First-principles data

Q: What does r²SCAN+rVV10 give for a single H atom on a freestanding 1H-WSe2 monolayer with one Se vacancy in the top surface (remark: the highest hop lies on one face, not in the crossing)?
A: The zero-point correction to the barrier to pass through the sheet from where it lands (from above) is -0.01 eV.

Q: What does r²SCAN+rVV10 give for one Br atom on free-standing pristine graphene (remark: bonds of the sheet break open; the atom probably desorbs more easily than it passes)?
A: The ZPE correction to the sheet-crossing activation energy from the adsorbed state is 0.01 eV.